In-Ga-Zn oxide (amorphous, 3:1:2 metal atomic ratio), In atom (neighbours O at 2.06, 2.13, 2.19, 2.22 and 2.22 Å; nearest metal Ga at 3.04 Å; 1.96 Å from the defect) at an O vacancy (charge +2; the missing O was bonded to 2 In, 1 Ga and 1 Zn; nearest metals In at 2.0 Å, Ga at 2.1 Å, In at 2.6 Å, Zn at 2.8 Å and Zn at 3.2 Å) | LAK ΔSCF on r2SCAN geometries (remark: not checked against measurements; a learned potential made the glass; includes a lasting rearrangement of the glass; without the cell's charged background, about 0.2 eV higher per unit of positive charge) | EB(In 3d) − ⟨EB(In 3d, defect-free film)⟩: 0.39 eV
In-Ga-Zn oxide (amorphous, 3:1:1 metal atomic ratio), In atom (neighbours O at 2.06, 2.07, 2.29, 2.40 and 2.49 Å; H at 1.83 Å; nearest metal Ga at 2.99 Å; 1.83 Å from the defect) at interstitial H (charge -1; as H on metal; nearest metals In at 1.8 Å, In at 2.3 Å, In at 2.7 Å, In at 3.0 Å and Ga at 3.2 Å) | r2SCAN ΔSCF (remark: not checked against measurements; a learned potential made the glass; usually not the lowest form at this charge; without the cell's charged background, about 0.2 eV higher per unit of positive charge) | EB(In 3d) − ⟨EB(In 3d, defect-free film)⟩: -0.16 eV
non-crystalline In-Zn oxide of metal composition In:Zn = 1:3, In atom (neighbours O at 2.05, 2.07, 2.17, 2.28, 2.35 and 2.47 Å; nearest metal Zn at 3.18 Å), defect-free, quenched sample 5 | r2SCAN ΔSCF (remark: not checked against measurements; a learned potential made the glass) | EB(In 3d) − ⟨EB(In 3d, defect-free film)⟩: -0.01 eV
In-Ga-Zn oxide (amorphous, 3:2:1 metal atomic ratio), In atom (with a share of the trapped electrons; neighbours O at 2.13, 2.19, 2.21, 2.28 and 2.41 Å; nearest metal Ga at 2.63 Å; 1.92 Å from the defect) at an O vacancy (charge 0; the missing O was bonded to 1 In and 2 Ga; nearest metals Ga at 1.5 Å, In at 1.9 Å, Ga at 2.2 Å, Ga at 3.4 Å and Ga at 3.5 Å) | HSE06 ΔSCF on r2SCAN geometries (remark: not checked against measurements; a learned potential made the glass) | EB(In 3d) − ⟨EB(In 3d, defect-free film)⟩: -0.67 eV
In-Ga-Zn oxide (amorphous, 10:1:1 metal atomic ratio), metal with a share of the trapped electrons at an O vacancy (charge 0) | r2SCAN ΔSCF (remark: not checked against measurements; a learned potential made the glass; some sites may ionize in a larger cell; some sites include a lasting rearrangement of the glass) | In 3d XPS binding-energy shift from the element's average in the defect-free film (mean over the 11 sites 5-fold coordinated by O): -0.25 eV
In-Ga-Zn oxide (amorphous, 2:3:1 metal atomic ratio), In atom (neighbours O at 2.06, 2.07, 2.09 and 2.09 Å; H at 1.86 Å; nearest metal Ga at 3.21 Å; 1.86 Å from the defect) at interstitial H (charge -1; as H on metal; nearest metals In at 1.9 Å, In at 2.0 Å, Ga at 2.7 Å, In at 3.1 Å and Zn at 3.2 Å) | HSE06 ΔSCF on r2SCAN geometries (remark: not checked against measurements; a learned potential made the glass; usually not the lowest form at this charge; includes a lasting rearrangement of the glass; without the cell's charged background, about 0.2 eV higher per unit of positive charge) | EB(In 3d) − ⟨EB(In 3d, defect-free film)⟩: -0.40 eV
non-crystalline In-Ga oxide of metal composition In:Ga = 2:1, In atom (neighbours O at 2.13, 2.16, 2.19, 2.22, 2.25 and 2.37 Å; nearest metal In at 3.26 Å; 2.53 Å from the defect) at interstitial H (charge +1; as a hydroxyl; nearest metals In at 2.5 Å, In at 2.7 Å, In at 2.7 Å, In at 2.8 Å and In at 2.9 Å) | r2SCAN ΔSCF (remark: not checked against measurements; a learned potential made the glass; without the cell's charged background, about 0.2 eV higher per unit of positive charge) | EB(In 3d) − ⟨EB(In 3d, defect-free film)⟩: 0.51 eV
non-crystalline In-Zn oxide of metal composition In:Zn = 1:1, In atom (neighbours O at 2.08, 2.08, 2.09 and 2.15 Å; nearest metal Zn at 3.27 Å; 1.75 Å from the defect) at an O vacancy (charge +2; the missing O was bonded to 4 In; nearest metals In at 1.7 Å, In at 2.5 Å, In at 2.7 Å, In at 2.7 Å and Zn at 3.5 Å) | r2SCAN ΔSCF (remark: not checked against measurements; a learned potential made the glass; the structure isn't a minimum in HSE06; without the cell's charged background, about 0.2 eV higher per unit of positive charge) | EB(In 3d) − ⟨EB(In 3d, defect-free film)⟩: 0.45 eV
In-Ga-Zn oxide (amorphous, 2:1:3 metal atomic ratio), nearest metal to an H on metal at an O vacancy holding two H (charge +2) | HSE06 ΔSCF on r2SCAN geometries (remark: not checked against measurements; a learned potential made the glass; without the cell's charged background, about 0.2 eV higher per unit of positive charge; some sites include a lasting rearrangement of the glass) | avg. ΔBE(In 3d) (4 In sites, vs. mean In BE of the defect-free film): 0.27 eV | lower end of the range of In 3d binding-energy shifts ΔEb at 4 In sites (zero at the In mean of the film without defects): 0.14 eV | ΔBE(In 3d) relative to the In mean in the defect-free film (max of 4 In sites): 0.39 eV
amorphous InGaZnO4 (cooled at 270 K/ps), In atom (with a share of the trapped electrons; neighbours O at 2.09, 2.16, 2.23 and 2.49 Å; nearest metal In at 2.75 Å; 3.03 Å from the defect) at interstitial H (charge -1; as a hydroxyl; nearest metals Zn at 2.3 Å, Zn at 2.4 Å, In at 3.0 Å, Ga at 3.0 Å and In at 3.0 Å) | r2SCAN ΔSCF (remark: not checked against measurements; a learned potential made the glass; metals trap two of the electrons, and in HSE06 such forms are almost never as stable as charge +1; without the cell's charged background, about 0.2 eV higher per unit of positive charge) | EB(In 3d) − ⟨EB(In 3d, defect-free film)⟩: 0.06 eV
amorphous In2O3 with an amorphous HfO2 overlayer, In atom (bonded to 4 O at 2.02 to 2.34 Å and 1 N at 2.17 Å; bonded to the added N; 2.2 Å into the amorphous In2O3 from the interface) at an O vacancy with 2 N in place of 2 O beside it (charge +3; spin moment 1 μB; 1.0 Å into the amorphous In2O3 from the interface) in a stack | r2SCAN ΔSCF on HSE06 geometries (remark: atoms' shifts narrowly missed their lab check; one small model of the interface; the mean of any spin-split line; includes a wider rearrangement of the stack; an unsure alignment; atoms move off their sites; the defect has rebonded away from its first site) | core-level shift (CLS) of In 3d from its mean binding energy inside the pristine (defect-free) amorphous In2O3: 0.13 eV
zinc-blende InP in F-43m, defect pair of a vacant In site and a N atom occupying a P lattice site, charge -3, atom: In with 1 N at 2.12 Å and 3 P at 2.61 to 2.62 Å, 2.1 Å from the defect | PBEsol ΔSCF on r2SCAN geometries (remark: such values missed their lab check, which had only other elements; one k-point can split like atoms by about 0.3 eV) | ΔEB(In 3d) relative to the perfect crystal: -0.82 eV
amorphous In-Zn oxide (In:Zn = 2:1), metal with a share of the trapped electrons at an O vacancy (charge 0) | LAK ΔSCF on r2SCAN geometries (remark: not checked against measurements; a learned potential made the glass; some sites may ionize in a larger cell; some sites aren't minima in HSE06; some sites include a lasting rearrangement of the glass) | avg. ΔBE(In 3d) (34 In sites, vs. mean In BE of the defect-free film): -0.33 eV | lower end of the range of In 3d binding-energy shifts ΔEb at 34 In sites (zero at the In mean of the film without defects): -1.04 eV | ΔBE(In 3d) relative to the In mean in the defect-free film (max of 34 In sites): 0.21 eV | 1-standard-deviation spread of the In 3d XPS chemical shift over the 34 sites at which that atom is indium: 0.30 eV | In 3d XPS binding-energy shift from the element's average in the defect-free film (mean over the 9 sites 3-fold coordinated by O): -0.22 eV | In 3d XPS binding-energy shift from the element's average in the defect-free film (mean over the 22 sites 4-fold coordinated by O): -0.36 eV
amorphous In3GaZn2O8 with an amorphous HfO2 overlayer, In atom (bonded to 5 O at 2.09 to 2.25 Å; 2.4 Å from the defect's centre; 0.5 Å into the amorphous In3GaZn2O8 from the interface) at an O vacancy with added 2 H (charge +4; 2.1 Å into the amorphous In3GaZn2O8 from the interface) in a stack | r2SCAN ΔSCF on HSE06 geometries (remark: atoms' shifts narrowly missed their lab check; one small model of the interface; includes a wider rearrangement of the stack; the passivant doesn't stay bonded at the defect) | EB(In 3d, with defect) − EB(In 3d, same atom without defect): 1.35 eV
In-Ga-Zn oxide (amorphous, 2:1:1 metal atomic ratio), In atom (neighbours O at 2.09, 2.12, 2.17 and 2.25 Å; H at 1.79 Å; nearest metal Ga at 2.90 Å; 1.79 Å from the defect) at an O vacancy holding one H (charge -1; as H on metal; the missing O was bonded to 1 In, 2 Ga and 1 Zn; nearest metals Ga at 1.6 Å, Ga at 1.6 Å, Zn at 2.1 Å, In at 2.1 Å and In at 3.7 Å) | r2SCAN ΔSCF (remark: not checked against measurements; a learned potential made the glass; it may ionize in a larger cell; metals trap two of the electrons, and in HSE06 such forms are almost never as stable as charge +1; without the cell's charged background, about 0.2 eV higher per unit of positive charge) | EB(In 3d) − ⟨EB(In 3d, defect-free film)⟩: -0.09 eV
non-crystalline In-Zn oxide of metal composition In:Zn = 5:1, In atom (neighbours O at 2.14, 2.15, 2.20, 2.33 and 2.41 Å; H at 1.77 Å; nearest metal Zn at 3.06 Å; 1.77 Å from the defect) at interstitial H (charge -1; as H on metal; nearest metals In at 1.8 Å, In at 1.9 Å, In at 3.0 Å, In at 3.5 Å and Zn at 3.6 Å) | r2SCAN ΔSCF (remark: not checked against measurements; a learned potential made the glass; usually not the lowest form at this charge; without the cell's charged background, about 0.2 eV higher per unit of positive charge) | EB(In 3d) − ⟨EB(In 3d, defect-free film)⟩: 0.16 eV